1. monoclinic Sc4N2O3 (space group C2/m): r2SCAN m_e* 1.20 mₑ
2. tetragonal BaRuAs (space group P4/nmm), on the lattice of BaRuP: PBEsol calculated bandgap energy 0.00 eV